1. NbSi2 (P6222), unsupported 1.76-nm-thick nanosheet with (0001) faces, made, 8 atomic layers, 300 K, current along [11-20]: r2SCAN meta-GGA (remark: not checked against measurements) ballistic conductance per width (Fermi level shifted by -0.2 eV) 9.41 G₀/nm, ballistic conductance per width (Fermi level shifted by -0.1 eV) 9.20 G₀/nm, ballistic conductance per width (Fermi level shifted by +0.1 eV) 9.38 G₀/nm, ballistic conductance per width (Fermi level shifted by +0.2 eV) 8.76 G₀/nm
2. a-Ga-Zn-O (cation ratio Ga:Zn = 1:2), O atom (neighbours Zn at 1.91 Å (which has 4 O), Zn at 1.93 Å (4 O), Zn at 2.02 Å (4 O), Zn at 2.03 Å (4 O)), defect-free, quenched sample 7, 1 eV broadening, energy scale calibrated to ZnO's measured peak: r2SCAN with a full core hole (remark: such values missed their lab check; a learned potential made the glass) onset of the O K-edge absorption (where the cross-section reaches 0.25 Mb) 532.34 eV, centroid of the O K-edge absorption (over 528 to 548 eV) 538.68 eV, peak energy of the O K-edge absorption (the only peak) 536.4 eV
3. decomposition of Zr(CH3)I3* to ZrI3* + CH3* on D0₂₃-structured (I4/mmm) ZrAl3(110) with Al termination: RPBE//rev-vdW-DF2 activation barrier from the adsorbed reactant 0.49 eV
4. ZnInGaO4 (R3m), erbium on the gallium site, ordered model, neutral, 1e20 defects/cm³: HSE06 (partly with r2SCAN force constants) + T-matrix and Boltzmann transport (remark: the same calculation in r2SCAN missed its lab check; the real, disordered material conducts heat much less well) lattice thermal conductivity at 300 K (along c) 15.5 W/(m K)
5. PdSi (Pnma), unsupported 0.84-nm-thick nanosheet with (100) faces, made, 12 atomic layers, both faces Si-terminated and cut 0.97 Å above the next Pd layer, 300 K, current along [010]: PBEsol + non-self-consistent spin-orbit coupling on rescaled r2SCAN geometries (remark: not checked against measurements) ballistic conductance per width 5.13 G₀/nm, ballistic conductance per cross-sectional area 0.477 ×10¹⁵ S/m², ratio to the bulk's ballistic conductance per area 0.969, ratio to the bulk's conductivity (at the same constant relaxation time) 0.767
6. Nb2N (P-31m), carbon trapped by the nitrogen vacancy, the lowest of the inequivalent N sites: RPBE on rescaled r2SCAN geometries (remark: not checked against measurements; the lowest interstitial has a host atom off its site, which may take a high barrier to reach; in the undisturbed crystal it would dissolve less, bind to vacancies more strongly and perhaps move faster) log10 of the vacancies per host atom needed to trap half of the C (100 °C) -25.9, log10 of the vacancies per host atom needed to trap half of the C (400 °C) -14.2, log10 of the vacancies per host atom needed to trap half of the C (800 °C) -8.8
7. Ni(Me-amd)2 adsorbed on Ni/Si-terminated NiSi(111) precovered with 2.6 N(CH3)2 per nm², 1.54 nm² cell, Me-amd: N,N'-dimethylacetamidinate: r2SCAN+rVV10//rev-vdW-DF2 (remark: the same calculation in rev-vdW-DF2 missed its lab check on clean surfaces; the surface itself rearranges; a bond is so stretched that an adsorbate may be little more than its pieces; the layer rearranges into a higher form than its reference, and a lower one may exist) adsorption energy (negative if bound) -3.48 eV, change in adsorption energy from the clean surface (positive if weaker) 1.85 eV
8. Re (P63/mmc), Ge impurity: r2SCAN meta-GGA (remark: this method missed its lab check on differences between solutes) equilibrium activation energy of diffusion by vacancies, from its most stable site 4.63 eV
9. reaction Rh(EtCp)(CO)2* + H* → Rh(CO)2* + EtCpH* on Rh(111) precovered with 10.2 H per nm², 1.57 nm² cell, EtCpH: 1-ethylcyclopentadiene: harmonic transition-state theory on optB88-vdW//rev-vdW-DF2 (remark: the same calculation in rev-vdW-DF2 missed its lab check on clean surfaces' barriers; the barrier may be too high, as the path starts above the reactants' lowest state; may be too fast, as any rise to the separated fragments isn't counted) log10 of the forward rate constant in s⁻¹ (200 °C, per site at unit coverages) -5.6, log10 of the forward rate constant in s⁻¹ (300 °C, per site at unit coverages) -2.3, log10 of the forward rate constant in s⁻¹ (400 °C, per site at unit coverages) 0.1
10. tungstenite (WS2) (P63/mmc), interstitial hydrogen atom, net spin 0 μB at charge +1 and 1 μB at charge 0, in a metastable form at charge +1: r2SCAN meta-GGA (remark: such energies were too low in their lab check) vertical photoionization energy (electron release from charge 0) 0.98 eV, vertical emission energy if radiative (hole capture at charge 0) 0.11 eV
11. one S atom on freestanding graphene with a 21.8° 5-7 tilt boundary: rev-vdW-DF2 on r2SCAN+rVV10 geometries (remark: r2SCAN+rVV10 missed the one such barrier measured; bonds of the sheet break open; a lower site may be missing; the atom probably desorbs more easily than it passes; partly strain, at r2SCAN+rVV10's lattice constant) barrier to pass through the sheet from where it lands 4.99 eV
12. rutile SnO2 (P42/mnm), Rh on Sn's site, net spin 1 μB at charge 0 and 0 μB at charge -1: r2SCAN meta-GGA (remark: such values missed their lab check) emission width at 0 K (hole capture at charge -1) 0.47 eV